Crystal; Space group; Case; observed; Theory; Result
Li7VO6; R3; -; -; PET-OMat-S (machine-learned potential); "Hill-averaged shear modulus G_H 56.85 GPa; VRH-averaged elastic modulus E 141.9 GPa; second-order elastic constant C11 164.5 GPa; second-order elastic constant C12 60.47 GPa; second-order elastic constant C13 58.27 GPa; second-order elastic constant C33 162.8 GPa"
WTe2; -; sheet; -; DFT (LDA); calculated lowest direct bandgap 1.054 eV
cubic SiSn; F-43m; -; -; DFT-r2SCAN; "Hill-averaged shear modulus G_H 41.97 GPa; VRH-averaged elastic modulus E 103.1 GPa; total energy with respect to the R-3m structure -104.9 meV/atom; Hill-averaged Poisson ratio 0.229; estimated Vickers hardness (empirical correlation) 6.338 GPa"
monoclinic Si2GeP4; P2_1/m; +3% uniaxial strain parallel to [001]; -; DFT-r2SCAN; "energy relative to the unstrained structure 4.385 meV/atom; axial stress under uniaxial loading (tensile positive) 2.147 GPa"
orthorhombic Ge4SSe2Te; Pmm2; -; -; WC; atomic volume 23 Å³/atom
trigonal Hg2CdS3; P3m1; -; -; Stillinger-Weber (force field); "Hill-averaged shear modulus G_H 29.36 GPa; VRH-averaged elastic modulus E 76.70 GPa; second-order elastic constant C11 108.4 GPa; second-order elastic constant C12 45.93 GPa; second-order elastic constant C13 43.10 GPa; second-order elastic constant C33 112.8 GPa"
Li2Mn3GaO8; P2/c; -; -; DFT-r2SCAN; total magnetic moment per atom 0.7 μB/atom
6H-SiC; -; P63mc starting geometry; density = 3.21 g/cm³ (6H, calculated from cell, X-ray), a = 3.073, c = 15.08 Å (α, hexagonal); DFT-PBEsol; "density 3.223 g/cm^3; average distance from each atom to its closest neighbor 1.885 angstrom; unit-cell edge length a 3.078 angstrom; c-axis lattice parameter 15.10 angstrom; minimum nearest-neighbour distance for Si 1.884 angstrom"
tetragonal MoW3O12; P4/mmm; under 6 GPa pressure; -; DFT (LDA); atomic volume 13 Å³/atom
monoclinic ReMo2WS8; Cm; -4.5% uniaxial strain parallel to [010]; -; r²SCAN+D3(BJ); atomic volume 17 Å³/atom
L12 Pt3Zn; Pm-3m; -; -; r²SCAN+rVV10; "DOS within ~0.2 eV of E_F 0.810 states/eV per atom; average v_F 4.727 10⁵ m/s"
monoclinic AlGa5P6; Cm; -; -; revPBE; atomic volume 22 Å³/atom